Simulation summary

r²SCAN on r²SCAN+rVV10 geometries predicts that a surface Cu atom (bonded to 8 Cu, and to Si of the adsorbate; level with the adsorbate-free surface's top heavy atom) beside reacted SiH3(NiPr2) (split into C6H16NSi (on Cu) and H (on Cu)) on bare Cu(100) (coverage 0.99 per nm²) (remark: other products may be lower) has a ground-state Bader charge of Cu of -0.04 e and a Q_Bader of Cu (final state, incl. core-hole charge) of 0.45 e.